DFT results

We ran PBEsol on the (110) surface of Ti2Al3 (space group P4/m) (17.7 Å film) and found that its density of states within about 0.2 eV of the Fermi level is 0.794 states/eV per atom.
We ran PBEsol+SOC on a (100) slab of NpAs2 (neptunium diarsenide) (space group P4/nmm) (7.8 Å thick film) and found that its density of states within about 0.2 eV of the Fermi level is 1.757 states/eV per atom, its largest spin moment on one atom is 3.130 μB and its largest orbital moment on one atom, in size is 3.394 μB.
We ran mBEEF on the Rh-In compound RhIn2 (space group Fm-3m) and found that its density of states within about 0.2 eV of the Fermi level is 0.499 states/eV per atom and its mean Fermi velocity is 8.760 10⁵ m/s.
When the (010) surface of Cu4ZnAl (space group C2/m) (5.2 Å film) is calculated with LDA, the density of states within about 0.2 eV of the Fermi level is 0.319 states/eV per atom.